Computed values

* ordered Hg0.2Zn0.8Te [R3m, rhombohedral], -1.5% uniaxial strain along [1-100]: Stillinger-Weber (force field) energy relative to the unstrained cell 1.088 meV/atom, uniaxial stress, positive in tension -0.764 GPa
* OsRuFe2P8 [C2/m, monoclinic], +2% uniaxial strain along [001]: DFT-r2SCAN energy relative to the unstrained cell 7.805 meV/atom, uniaxial stress, positive in tension 8.949 GPa
* Au2ZnSiS4 [Pmn2_1, orthorhombic], -2.4% biaxial strain in the (001) plane: PET-OMAD-S+D3(BJ) (machine-learned potential) energy relative to the unstrained cell 7.152 meV/atom, mean in-plane stress, positive in tension -2.264 GPa
* half-Heusler NbFeSb, -3% biaxial strain in the (001) plane, other dimensions held: DFT-r2SCAN energy relative to the unstrained cell 47.89 meV/atom, mean in-plane stress, positive in tension -15.55 GPa
* Mg3STe2 [P-3m1], +2% biaxial strain in the (10-10) plane: DFT-r2SCAN energy relative to the unstrained cell 6.455 meV/atom, mean in-plane stress, positive in tension 2.146 GPa
* Ti7MnGe4 [C2/m], +1.6% biaxial strain in the (001) plane: PET-OMAD-S (machine-learned potential) energy relative to the unstrained cell 7.623 meV/atom, mean in-plane stress, positive in tension 4.902 GPa
* sphalerite-type CdTe, -0.5% uniaxial strain along [111]: rMS-RPBEl energy relative to the unstrained cell 0.210 meV/atom, uniaxial stress, positive in tension -0.246 GPa
* Ge3Ga3Sb3SeS2 [P31m, trigonal], +2% uniaxial strain along [11-20], other dimensions held: MACE-MPA-0+D3(BJ) (machine-learned potential) energy relative to the unstrained cell 1.803 meV/atom, uniaxial stress, positive in tension 1.085 GPa
* SrMgAgSn2 [I-4m2], -3% uniaxial strain along [001]: DFT-r2SCAN (remark: doubtful) energy relative to the unstrained cell 6.449 meV/atom
* GeS2 [Fdd2], -1.6% uniaxial strain along [010]: PET-OMAD-S (machine-learned potential) energy relative to the unstrained cell 1.094 meV/atom, uniaxial stress, positive in tension -0.829 GPa
* Ga2AlBN4 [P-42m, tetragonal], +1.5% shear strain between [100] and [001]: PET-OMat-S (machine-learned potential) energy relative to the unstrained cell 1.189 meV/atom, shear stress 2.644 GPa
* Si2CGe [Fmm2], -1.6% uniaxial strain along [001]: DFT-HSE06 energy relative to the unstrained cell 2.478 meV/atom, uniaxial stress, positive in tension -3.018 GPa